Computed values

We ran MACE-MPA-0 (machine-learned potential) on the (11-20) surface plane of TiCrCN in R3m, rhombohedral (film 8.9 angstroms in thickness) (remark: not the ground state) and found that its surface energy σ is 2.27 J m⁻².

When the (11-20) surface plane of GaAlNAs in P3m1, trigonal (film 7.0 angstroms in thickness) is calculated with DFT (r2SCAN), the surface energy σ is 0.05 J m⁻².

We ran DFT (PBE) on the (11-20) surface of NiCdZnSn in P3m1 (4.2 Å film) (remark: doubtful: it includes the strain energy of another functional's geometry) and found that its surface energy σ is 0.70 J m⁻².

We ran MACE-MPA-0 (machine-learned potential) on the (010) surface of ScMnAu4 in C2/m (5.4 Å film) and found that its surface energy σ is 1.24 J m⁻².